{"compound": "pristine (100) surface of TiN", "system": "Mo(CO)6 adsorbed on a full inhibitor layer of butanoic acid (bound by nPrCOOH → C4H7O2* + ½ H2; 5.6 per nm²), less one molecule per cell,, 1.78 nm² surface unit cell", "method": "rev-vdW-DF2//r2SCAN+rVV10", "remark": "not checked against measurements", "E_ads of the molecule (negative = bound) [eV]": -0.32}